Simulation summary

[HSE06] Nb2Cu, (101) film, about 8 Å thick, with Ni for the outermost Cu: D(E) averaged from about 0.2 eV below to about 0.2 eV above EF = 0.777 states/eV per atom
[r2SCAN+D3(BJ)] Ti2Al (space group Pnma): formation energy = -0.35 eV atom⁻¹
[HSE06] Sr2CuGaO3S (space group P4/nmm), (100) surface, 5.8 Å film: IP = 3.47 eV
[r2SCAN] intermetallic TaCo4Ga3 (space group I4/mmm, no. 139): atomic volume = 12.3 Å3/atom
[vdW-DF3-opt2] lanthanum rhodium silver antimonide La2Rh4AgSb3 (space group P-4m2, no. 115), point defect V_La×, 30-atom host supercell: D(E) averaged from about 0.4 eV below to about 0.4 eV above EF = 0.659 states/eV per atom
[r2SCAN+D3(BJ)] As2Ge3P (space group C2/m, no. 12), freestanding sheet, 1 layer thick (remark: doubtful): electron band mass = 0.26 m_0
[r2SCAN+D3(BJ)-ATM] ScIn3GaN5 (space group Imm2), (100) surface, 5.2 Å film (remark: doubtful: the cells may differ in a second way, such as a distortion that only some of them made, so their differences needn't come from the stated change): surface formation energy = 1.78 J/m²
[PBEsol] intermetallic Sr2PdZn3Ga4 (space group C222, no. 21), point defect In_Zn (5-fold site), substitution level 1/9: D(E) averaged from about 0.4 eV below to about 0.4 eV above EF = 0.427 states/eV per atom